| Compound | Case | Theory | Remark | Result |
|---|---|---|---|---|
| H_Ti in TiSi(210) (Si/Ti-terminated, site depth 5.1 Å) | axes b < c < a, H sits at the side of the vacancy, whose formation is included | rev-vdW-DF2 | - | perpendicular height of hydrogen measured from the outermost atoms of the clean surface -4.13 Å; shift of H from its lattice site 2.03 Å; r(H–nearest Ti) 1.94 Å; net charge on hydrogen (Bader partitioning) -0.45 e; maximal displacement magnitude among host atoms 0.17 Å |
| stepped Ir(211) with one Ir atom at a depth of 2.2 Å replaced by H | H in a side position in the vacancy, including vacancy formation | rev-vdW-DF2 | metastable, as the impurity lies lower away from the site | perpendicular height of hydrogen measured from the outermost atoms of the clean surface -3.36 Å; shift of H from its lattice site 1.19 Å; r(H–nearest Ir) 1.81 Å; net charge on hydrogen (Bader partitioning) -0.04 e; maximal displacement magnitude among host atoms 0.17 Å |
| H in place of one Mo atom 0.1 Å below the Mo/Si-terminated tetragonal MoSi2(110) surface | H sits at the side of the vacancy, whose formation is included | rev-vdW-DF2 | - | perpendicular height of hydrogen measured from the outermost atoms of the clean surface 1.24 Å; shift of H from its lattice site 2.10 Å; r(H–nearest Si) 1.52 Å; net charge on hydrogen (Bader partitioning) -0.59 e; maximal displacement magnitude among host atoms 0.25 Å |
| hydrogen replacing one cobalt atom in the outermost layer of the (110) surface of CoSi2 terminated by cobalt and silicon | H in a side position in the vacancy, including vacancy formation | rev-vdW-DF2 | - | perpendicular height of hydrogen measured from the outermost atoms of the clean surface 1.29 Å; shift of H from its lattice site 2.34 Å; r(H–nearest Si) 1.51 Å; net charge on hydrogen (Bader partitioning) -0.58 e; maximal displacement magnitude among host atoms 0.24 Å |